Calculated properties

crystal	space group	case	theory	WF [eV]
Ge1 Zr2	I4/mcm	(312) face	GGA-PBEsol	3.78